We ran RPBE on r2SCAN geometries on the recoil ejection of HfCl from the surface of hydroxylated monoclinic HfO2(-111), with 2.3 terminal OH and 2.3 bridging OH per nm², then modified (added HCl: 0.8 per nm²) (kick along the outward normal to the group HfCl as a whole, which has 6 Hf-O bonds to the surface and whose Hf lies 2.41 Å below the highest atom, 1.31 nm² cell at 0 K) (remark: not checked against measurements) and found that its frozen-fragment dissociation energy for loss of neutral HfCl is 18.76 eV.
We ran r2SCAN+rVV10 on r2SCAN geometries on the recoil ejection of H from the surface of initially bare W(110), then modified (added H: 21.2 per nm²) (kick along the outward normal to the H atom, which has 2 H-W bonds to the surface and is outermost, 0.85 nm² cell at 0 K) (remark: the same calculation in r2SCAN missed its lab check on differences between elements' cohesive energies) and found that its single-point removal energy of neutral H with no geometry optimization is 2.92 eV.
We ran RPBE on r2SCAN geometries on the recoil ejection of H from the surface of H-passivated Si(110) (initially one H per top-layer Si) with HF added at a coverage of 2.4 nm⁻² (H atom 0.70 Å below the topmost atom, with 1 H-Si bond to the surface, recoil along the outward surface normal, 1.25 nm² cell, 0 K) (remark: the same calculation in r2SCAN missed its lab check on differences between elements' cohesive energies) and found that its single-point removal energy of neutral H with no geometry optimization is 3.50 eV.
When the recoil ejection of GeCl from the surface of Si0.5Ge0.5 (100) (2×1) dimer-reconstructed surface, one H per dimer atom, partly Cl-substituted (6.5 Cl/nm² in place of H) (outward normal recoil of the whole GeCl group, 2 Ge-Ge and 1 Ge-Si bonds to the surface, Ge 2.05 Å below the highest atom, 1.22 nm² cell at 0 K) is calculated with PBEsol on r2SCAN geometries (remark: not checked against measurements), the frozen-fragment dissociation energy for loss of neutral GeCl is 5.00 eV.
We ran RPBE on r2SCAN geometries on the recoil ejection of N from the surface of bare TiN(111), ending in Ti (N sitting 1.14 Å below the top atom, 6-fold coordinated to substrate Ti, kicked straight out along the normal, lateral cell area 0.93 nm², 0 K) (remark: not checked against measurements) and found that its single-point removal energy of neutral N with no geometry optimization is 8.11 eV.
When the recoil ejection of Si(OH)2 from the surface of reconstructed a-SiO2 surface with OH, further modified with 0.7 HF per nm² (COM kick to Si(OH)2 along the outward normal, 2 Si-O bonds to slab, group's Si at depth 2.52 Å from topmost atom, A_cell = 1.45 nm², T = 0 K) is calculated with PBEsol on r2SCAN geometries (remark: not checked against measurements; a learned potential made the glass), the frozen-fragment dissociation energy for loss of neutral Si(OH)2 is 11.00 eV.